DFT results

Calculations on F migration by the interstitial mechanism in Pd (space group Fm-3m) (at the highest saddle for diffusion in three dimensions, F next to 4 Pd) with r²SCAN (remark: run without spin, though r2SCAN would give the crystal moments) yield a shortest F-Pd distance of 2.01 Å, a distance of F from the nearest ideal Pd site of 1.47 Å and a length of F's hop of 1.96 Å.

Calculations on the band of the Hf-Cl stretch of Cl bonded to Hf (one mode per cell) at the reacting site after the step O-H* + O-HfCl3* → (O)2HfCl2* + HCl (earlier: HfCl4 binds at O-H and loses Cl as HCl) on hydroxyl-terminated hexagonal La₂O₃(0001) with a surface OH density of 10.0 nm⁻² (1.2 nm² cell) with r2SCAN+rVV10 (remark: one of several forms of this termination; the product may have lower forms) yield a mean length of the stretching bonds of 2.423 Å and a Cartesian force constant between the bond's two atoms (along the bond) of 8.6 eV/Å².

Calculations on the reaction Si-CH3 + HBr → Si-Br + CH4 of one molecule with one Si-CH3 bond in porous low-k organosilicate glass (SiCOH) with two methyl groups per three Si atoms (simulated as Si₂₇C₁₈O₄₅H₅₄) (at one 1.84 Å bond picked for a low transition state, with the attacked Si bonded to 3 O and 1 C, and the leaving C to 3 H and 1 Si at angles of 111°, 111° and 112° to the bond) with r2SCAN on r2SCAN+rVV10 geometries (remark: the same calculation in r2SCAN+rVV10 missed its lab check on reaction energies; the glass is a bond-switching model) yield a reaction energy (from the free gas and the empty glass, with the by-product removed to the gas, negative if favourable) of -1.02 eV.

Calculations on Pd_Ga in zinc-blende gallium arsenide (net spin 2 μB at charge +1 and 3 μB at charge 0) with r²SCAN (remark: the spin is unsure; from an extrapolated curve; such barriers missed their lab check, and real ones can be far lower) yield a classical capture barrier from the configuration-coordinate curves (electron capture at charge +1) of 1.89 eV and a classical capture barrier from the configuration-coordinate curves (hole capture at charge 0) of 0.00 eV.

Calculations on the reaction 1/2 I2(g) → I(surface) on originally adsorbate-free Si(100) with buckled dimer rows in p(2×2) order, with 5.1 I nm⁻² added by adsorption (1.18 nm² cell) with HSE06//r2SCAN+rVV10 (remark: r2SCAN+rVV10 missed its lab check on metals) yield a mean reaction energy (from zero up to this coverage) of -1.76 eV and a mean reaction energy (from 3.4 per nm² up to this coverage) of -1.63 eV.

Calculations on Sn-substituted Pca2₁ ZrO₂, 6.25% of cation sites ((111) film at 0% biaxial strain, one quasi-random Zr30Sn2O64 cell, lowest unconstrained path found for polarization reversal in 32 formula units) with HSE06 on r2SCAN+rVV10 geometries yield a calculated band gap (at the transition state) of 5.60 eV.

Calculations on the reaction Ru(acac)2(CO)2* → Ru(CH3C(O)CC(CH3)O)(acac)(CO)2* + H* on Ru/Si-terminated CsCl-type RuSi(110) (acac: acetylacetonate) with RPBE//rev-vdW-DF2 (remark: this method puts whole depositions too far uphill) yield a reaction energy (each species adsorbed separately) of -0.37 eV.

With r2SCAN on HSE06 geometries, we obtain for a Cu_Zn-V_O pair in wurtzite zinc oxide (space group P6₃mc, no. 186) (charge 0, spin 1/2, about Cs symmetry, nucleus: O with 1 Cu at 1.91 Å and 3 Zn at 2.00 Å, 1.91 Å from the atom with the most spin) (remark: this charge is never the stable one; in a test radical the isotropic part was over 25% off the all-electron value) an isotropic ¹⁷O hyperfine coupling a of -52.8 MHz and an axial ¹⁷O hyperfine coupling b (A∥ = a + 2b) of -25.5 MHz.

With r2SCAN+rVV10, we obtain for a single Co adatom on α-cristobalite SiO2(101) with 4.9 NH2 per nm² (unreacted with the surface) (remark: this method missed its lab check; the surface is metastable, as it has a lower form) a binding energy against the free atom (positive if bound) of 1.52 eV.

Calculations on oxygen vacancy with incorporated sulfur near the interface between amorphous HfO₂ and the amorphous InGaZnO₄ beneath it (0.0 Å into the amorphous HfO2 from interface 1) with TASK (remark: one site in one model; includes a wider rearrangement of the stack; the same calculation in HSE06 missed its lab check) yield a transition level above valence band of amorphous InGaZnO4 (+4/+2) of 1.31 eV.

Calculations on the reaction HCl(g) → HCl(surface, split or whole) on Ge(111)-H surface (one H on each top Ge atom) at an adsorbed HCl coverage of 3.2 per nm² (1.25 nm² cell) with RPBE//r2SCAN+rVV10 (remark: r2SCAN+rVV10 missed its lab check on metals; a rebuilt layer, which a real surface needn't reach) yield a mean reaction energy (from zero up to this coverage) of 0.03 eV and a mean reaction energy (from 2.4 per nm² up to this coverage) of -0.18 eV.

With HSE06, we obtain for a Mg_C-V_C pair in diamond (carbon) (charge -2, spin 1, about D3d symmetry, nucleus: C with 4 C at 1.50 to 1.55 Å, 1.5 Å from the atom with the most spin, mean of 12 alike) an isotropic ¹³C hyperfine coupling a of -3.67 MHz, an axial ¹³C hyperfine coupling b (A∥ = a + 2b) of 0.67 MHz, a net spin on the atom (in its Voronoi cell) of 0.004 electrons, a net s spin on the atom (in its PAW sphere) of -0.001 electrons and a net p spin on the atom (in its PAW sphere) of 0.001 electrons.

Calculations on the ligand-exchange pathway from PtF₆ + TiCl₄ to PtClF₅ + TiCl₃F in the gas phase with ωB97M-V//ωB97X-D3(BJ) (remark: not checked against measurements; strong spin-orbit coupling is left out) yield a reaction enthalpy at 298 K of -106.5 kJ/mol, a Gibbs energy of reaction at 100 °C and 1 bar of -117.6 kJ/mol, a Gibbs energy of reaction at 200 °C and 1 bar of -120.7 kJ/mol, a Gibbs energy of reaction at 300 °C and 1 bar of -123.9 kJ/mol and a Gibbs energy of reaction at 400 °C and 1 bar of -127.0 kJ/mol.

With LAK on r2SCAN geometries, we obtain for an H atom (neighbours Ga at 1.82 Å (which has 4 O), Ga at 1.85 Å (5 O); nearest O at 2.64 and 2.69 Å) at an O vacancy holding one H (charge 0; as H on metal; the missing O was bonded to 2 Ga; nearest metals Ga at 1.7 Å, Ga at 2.1 Å, Ga at 2.7 Å, Zn at 2.8 Å and Zn at 3.1 Å) in amorphous 1:4:1 indium-gallium-zinc oxide (remark: not checked against measurements; a learned potential made the glass; it may ionize in a larger cell; this form is never the stable one in HSE06) an isotropic ¹H hyperfine coupling of 123 MHz, a principal ¹H hyperfine value (smallest in size) of 116 MHz, a principal ¹H hyperfine value (middle in size) of 116 MHz and a principal ¹H hyperfine value (largest in size) of 137 MHz.

With r²SCAN, we obtain for a Si dangling bond (backed by three O) with added F near the interface of SiO2 on Si(110) (model 2) (3.5 Å into the amorphous SiO2 from interface 1) (remark: one site in one model; the site was built around H, so may be tight; a lower structure may be missing; not checked against measurements) a binding energy (positive if bound) relative to interstitial F 2.4 Å into the amorphous SiO2 (Fermi level at the VBM of Si) of 3.74 eV, a binding energy (positive if bound) relative to interstitial F 2.4 Å into the amorphous SiO2 (Fermi level at mid-gap of Si) of 3.74 eV and a binding energy (positive if bound) relative to interstitial F 2.4 Å into the amorphous SiO2 (Fermi level at the CBM of Si) of 3.37 eV.

With LAK on r2SCAN geometries, we obtain for a Zn atom (bonded to 4 O; to 3 O without the defect; 2.45 Å from the defect) at interstitial H (charge -1; as a hydroxyl; nearest metals Zn at 2.3 Å, Zn at 2.4 Å, Zn at 2.5 Å, Ga at 2.5 Å and Zn at 2.7 Å) in amorphous ternary oxide containing gallium and zinc in a mole ratio of 1 to 5 (remark: such values missed their lab check; a learned potential made the glass; metals trap two of the electrons, and in HSE06 such forms are almost never as stable as charge +1; includes a lasting rearrangement of the glass) a quadrupole coupling C_Q of ⁶⁷Zn of 40.9 MHz.